Computed values

rev-vdW-DF2 run on clean (110) surface of molybdenum, band of the Si-H stretch of SiH bonded to four Mo (one mode per cell) at the reacting site after the step SiH2* → SiH* + H* (earlier: SiH4 dissociates at its bond to H, then the fragment gives H to the face), 1.1 nm² cell (remark: not checked against measurements; the product may have lower forms) finished: infrared intensity (per cell, field normal to the surface) = 35 km/mol
DFT (PBEsol) run on alpha-cristobalite SiO2 (101) surface carrying 4.9 × 10¹⁴ single silanols/cm², band of the rock of CH3 bonded to Si (mixed with the antisymmetric Si-C stretch of CH3 bonded to Si; the 3rd highest in wavenumber of 3 such; one mode per cell) at the reacting site before the step O-SiMe3* + WF6 → O-WF5* + SiMe3F (earlier: SiMe3(NMe2) binds at O-H and loses NMe2 as HNMe2), 1.6 nm² cell (remark: not checked against measurements) finished: infrared intensity (per cell, field normal to the surface) = 0.0 km/mol
HSE06-D3(BJ) run on β-Si3N4(10-10) with surface densities of 4.5 nm⁻² for NH2 and 4.5 nm⁻² for NH, band of the antisymmetric N-H stretch of hydrogen-bonded NH2 bonded to Si (2 modes per cell) at the reacting site before the step N-H* + SiMe3(NMe2) → N-SiMe3* + HNMe2, 1.3 nm² cell (remark: not checked against measurements) finished: infrared intensity (per cell, field normal to the surface) = 0.3 km/mol
DFT (PBEsol) run on a-InGaZnO4 surface at a coverage of 6.9 OH/nm², band of the O-H stretch of OH bonded to Ga (one mode per cell) at the reacting site before the step O-H* + O-SiH3* → (O)2SiH2* + H2 (earlier: SiH3(NiPr2) binds at O-H and loses NiPr2 as HNiPr2), 1.2 nm² cell (remark: not checked against measurements; one small patch, and a learned potential made the glass; rough, from few k-points) finished: infrared intensity (per cell, summed over both in-plane directions) = 41 km/mol
r²SCAN+rVV10 run on otherwise H-passivated Si(001)-(2×1) surface, band of the bend of SiH bonded to Cl and two Si (the higher in wavenumber of 2 such; one mode per cell) at the reacting site before the step Cl* + H* → HCl(g) (with one atom from each of two neighbouring top atoms that aren't dimerised (SiH-Cl and GeH-H); each site atom also has an outer H), 2.4 nm² cell (remark: not checked against measurements) finished: infrared intensity (per cell, field normal to the surface) = 16 km/mol
DFT (PBEsol) run on clean (0001) surface of ruthenium, band of the symmetric N-C stretch of CH3 bonded to N (one mode per cell) at the reacting site before the step NMe2* → NMe* + CH3* (earlier: NMe2 is adsorbed alone), 1.0 nm² cell (remark: not checked against measurements) finished: infrared intensity (per cell, field normal to the surface) = 3.8 km/mol
rev-vdW-DF2 run on a-HfO2 surface at a coverage of 6.7 OH/nm², band of the O-H stretch of weakly hydrogen-bonded OH bonded to two Hf (the higher in wavenumber of 2 such; 2 modes per cell) at the reacting site after the step O-H* + HfCl4 → O-HfCl3* + HCl, 1.2 nm² cell (remark: not checked against measurements; one small patch, and a learned potential made the glass; the product may have lower forms) finished: infrared intensity (per cell, field normal to the surface) = 50 km/mol